{"compound": "Zr₈Sn(1 1 0) slab", "space_group": "I4/mmm, no. 139", "system": "13.6 Å film", "method": "HSE06", "remark": "doubtful: it includes the strain energy of another functional's geometry", "E_surf [J m⁻²]": 1.82}
{"compound": "Ca₃Ta₃WN₇Cl", "space_group": "Cm, no. 8", "system": "middle pair", "method": "r2SCAN+SOC", "density of states within about 0.4 eV of the Fermi energy [states/eV per atom]": 0.201}